additional B atom in a-Ta$_{36}$Si$_{14}$N$_{50}$, in one cell, at the highest saddle of the easiest endless path, with nearby atoms N 1.87, Si 1.96, Ta 2.07, Ta 2.11, Ta 2.19 Å away
functional: DFT (r2SCAN)
remark: a learned potential made the glass
imaginary frequency of B with host atoms frozen, lowest of three modes: 319 cm^-1
rigid-host ν$_{vib}$(B) for the middle of the three modes: 773 cm^-1
wavenumber of the highest of three localised boron modes in a rigid host: 874 cm^-1

additional B atom in a-TaN, in one cell, at the highest saddle of the easiest endless path, with nearby atoms N 2.02, N 2.09, Ta 2.14, Ta 2.20, Ta 2.21, Ta 2.36, Ta 2.43 Å away
functional: DFT (r2SCAN)
remark: a learned potential made the glass
imaginary frequency of B with host atoms frozen, lowest of three modes: 219 cm^-1
rigid-host ν$_{vib}$(B) for the middle of the three modes: 655 cm^-1
wavenumber of the highest of three localised boron modes in a rigid host: 752 cm^-1